| formula | symmetry | case | functional | remark | calculated width of the largest electronic gap close to E<sub>F</sub> [eV] | calculated HOMO-LUMO energy gap ΔE<sub>HL</sub> [eV] |
|---|---|---|---|---|---|---|
| orthorhombic ordered Hg<sub>0.75</sub>Zn<sub>0.25</sub>S<sub>0.5</sub>Se<sub>0.5</sub> | Cmm2 | substitutional Bi impurity at the Zn site (Bi<sub>Zn</sub>), site fraction 1/4 | HSE06 | - | 1.011 | 0.000 |
| Na3WO4Cl | P4/nmm | S substituting for O, 1 in 16 | r2SCAN | doubtful: the cell isn't fully relaxed | 4.213 | 4.213 |
| trigonal NaCrSe<sub>2</sub> | P-3m1 | neutral Se self-interstitial (Se<sub>i</sub>), 36-atom host supercell | r2SCAN | - | 0.960 | 0.960 |
| orthorhombic MgSnO<sub>2</sub> | Fmm2 | - | HSE06+D3(BJ) | - | 3.753 | 3.753 |